formula & symmetry & system & method & remark & result & lab value \\
\hline
CsSnCO3F & P-6m2 & - & r2SCAN & - & volumetric mass density 4.471 g/cm³; mean nearest-neighbour distance 1.872 angstrom; a-axis length 5.379 angstrom; unit-cell parameter c 4.901 angstrom; average nearest-neighbor distance at the 8-coordinate Sn site 2.639 angstrom & - \\
Ba2Au3Ga & Pmm2 & - & HSE06 & - & density of states N(E) averaged over approximately E_F ± 0.2 eV 0.447 states/eV per atom & - \\
CaLi4Sb2 & R-3m, #166 & - & HSE12 & - & calculated direct gap E_g,dir 2.399 eV & - \\
CuHfIr & Cmcm, #63 & - & PET-MAD-S 1.6 (machine-learned potential) & - & softest optical mode frequency at q = 0 (negative if unstable) 91.84 cm⁻¹ & - \\
KLaRbS3TeY & Pm, #6 & - & PBEsol & - & B_0 36 GPa & - \\
Ta5Rh & P4/mmm & - & PBEsol+DMFT & - & largest local d moment surviving at long times in the paramagnet 0.045 μ_B; maximum equal-time d-shell moment 1.258 μ_B; quasiparticle mass renormalization 1.013 & - \\
BeS4SeZn4 & Imm2, #44 & - & r2SCAN & - & average volume per atom 19 Å^3/atom & - \\
V2Mo2SSe7 & P3m1 & - & r2SCAN & - & magnetic moment per atom 0.2 Bohr magnetons per atom & - \\
LaO8Ta2Y & C2, #5 & - & HSE06 & - & average nearest-neighbor distance at the 8-coordinate Y site 2.396 angstrom & - \\
GeNa2O6Te & R-3, #148 & on the lattice of Na2TiTeO6 & PBEsol & - & softest optical mode frequency at q = 0 (negative if unstable) 84.96 cm⁻¹ & - \\
GaGeRu2 & P4/mmm, #123 & - & optB86b-vdW & - & formation energy from the elements -0.3 eV per atom & - \\
BeRbSb & P-6m2, #187 & - & PET-OMAD-S (machine-learned potential) & - & softest optical mode frequency at q = 0 (negative if unstable) 70.95 cm⁻¹ & - \\
Pb4SrY & I-4m2, #119 & - & WC & - & formation energy from the elements -0.2 eV per atom & - \\
silver gallium telluride (AgGaTe2) & I-42d, #122 & - & PBEsol & - & B_0 49 GPa & bulk modulus = 35.7 GPa (chalcopyrite) \\
TaNbP2O10 & Amm2 & - & r²SCAN+D3(BJ) & without LO-TO splitting & highest optical phonon frequency at Γ 1109 cm⁻¹ & - \\
Cu3Fe & P4/mmm, #123 & - & PBEsol & - & C33 212.6 GPa; C44 93.35 GPa; largest local magnetic moment (spin contribution) 2.721 μ_B; ν_VRH 0.345 & - \\